Simulation summary

compound & case & functional & remark & result \\
\hline
defect complex V_O + 2 H near the heterointerface of an amorphous Al₂O₃ film on amorphous InGaZn₄O₇ & z = 5.2 Å into amorphous Al₂O₃, with z = 0 at interface 1 & HISS & one site in one model; a metastable level in HSE06; the same calculation in HSE06 missed its lab check & thermodynamic charge-state transition energy (+1/0) measured from the valence band top of amorphous InGaZn₄O₇ 0.77 eV \\
hydrogen interstitial near the heterointerface of an amorphous HfO₂ film on amorphous InGaZn₄O₇ & host a-HfO₂, depth from interface 1: 4.7 Å, bonded neighbors: 1 O at q = +1, 3 Hf at q = -1 & DFT-HSE06 & one site in one model; one charge is only metastable; this method missed its lab check & thermodynamic charge-state transition energy (+1/0) measured from the valence band top of amorphous InGaZn₄O₇ 6.72 eV; CTL (+1/0) depth below the a-InGaZn₄O₇ CBM -4.25 eV; thermodynamic charge-state transition energy (+1/0) measured from the valence band top of amorphous HfO₂ 6.56 eV; CTL (+1/0) depth below the a-HfO₂ CBM -1.01 eV; thermodynamic charge-state transition energy (+1/-1) measured from the valence band top of amorphous InGaZn₄O₇ 3.98 eV; CTL (+1/-1) depth below the a-InGaZn₄O₇ CBM -1.51 eV \\